adsorbate-free Al(111), W atom (in Cl3W; bonded to 3 Cl, and to 6 Al of the surface) of the adsorbed product of the step WCl4* → WCl3* + Cl* (earlier: WCl5 dissociates at its bond to Cl), surface coverage 0.91 nm⁻² | r²SCAN ΔSCF on r²SCAN+rVV10 geometries (remark: not checked against measurements; the product may have lower forms; less sure for a transition metal in a compound) | EB(W 4f7/2) + Φ(adsorbate-free surface) − EB(W 4f7/2 of W bonded to 6 F in gas-phase WF6) -11.07 eV | W 4f7/2 binding-energy shift excluding final-state relaxation, with the pre-adsorption surface work function added (reference: W bonded to 6 F in gas-phase WF6) -6.77 eV | final-state (FS) term of the W 4f7/2 CLS (ref. W bound to 6 F in WF6 gas, adsorbate-free surface WF added) -4.30 eV
bare monoclinic HfO2(001), W atom (bonded to 6 F, and to O of the surface) of intact adsorbed WF6, coverage 0.95 per nm² | r²SCAN ΔSCF on r²SCAN+rVV10 geometries (remark: not checked against measurements; the surface is metastable, as it has a lower form; at best metastable, as a reacted form is lower; a bond of the surface opens; less sure, as electrons probably drifted into a level that the hole pulls down; less sure for a transition metal in a compound) | W 4f7/2 binding energy shift relative to W bonded to 6 F in gas-phase WF6 -2.61 eV | electronic relaxation part of the tungsten 4f7/2 XPS shift, referenced to W attached to 6 F in WF6 vapour -2.07 eV
p(2×1)-O/Mo(110) (0.5 ML, threefold hollow), W atom (bonded to 5 Cl, and to O of the surface) of intact adsorbed WCl5, surface coverage 0.89 nm⁻² | PBEsol ΔSCF on r²SCAN+rVV10 geometries (remark: not checked against measurements; partly dissociated, with a bond stretched by over 18%; at best metastable, as a reacted form is lower; about the mean of a spin-split line; may include a change of magnetic state; less sure for a transition metal in a compound) | EB(W 4f7/2) + Φ(adsorbate-free surface) − EB(W 4f7/2 of W bonded to 6 F in gas-phase WF6) -7.55 eV
clean (110)-oriented InP surface, W atom (in F5W; bonded to 5 F, and to P of the surface) of the adsorbed product of the step WF6 → WF5* + F*, surface coverage 0.68 nm⁻² | r²SCAN ΔSCF on r²SCAN+rVV10 geometries (remark: not checked against measurements; the product may have lower forms; less sure, as electrons probably drifted into a level that the hole pulls down; less sure for a transition metal in a compound) | W 4f7/2 binding energy shift relative to W bonded to 6 F in gas-phase WF6 -5.57 eV | electronic relaxation part of the tungsten 4f7/2 XPS shift, referenced to W attached to 6 F in WF6 vapour -4.08 eV
bare TiSi2 (001) substrate (C54 phase), W atom (bonded to 5 Cl, and to 2 Si and 2 Ti of the surface) of intact adsorbed WCl5, surface coverage 0.64 nm⁻² | RPBE ΔSCF on r²SCAN+rVV10 geometries (remark: not checked against measurements; the thin slab distorts; the surface is metastable, as it has a lower form; at best metastable, as a reacted form is lower; about the mean of a spin-split line; less sure for a transition metal in a compound) | EB(W 4f7/2) + Φ(adsorbate-free surface) − EB(W 4f7/2 of W bonded to 6 F in gas-phase WF6) -9.80 eV